| formula | case | functional | remark | ¹⁷O QCC (C_Q) [MHz] |
|---|---|---|---|---|
| a-GaZnO (Ga:Zn = 1:2) | O atom (bonded to 1 Ga and 2 Zn; to 1 Ga and 3 Zn without the defect; 1.71 Å from the defect) at interstitial H (charge +1; as a hydroxyl; nearest metals Zn at 2.3 Å, Zn at 2.4 Å, Ga at 2.5 Å, Zn at 2.8 Å and Zn at 3.0 Å) | LAK on r2SCAN geometries | such values missed their lab check; a learned potential made the glass | 3.32 |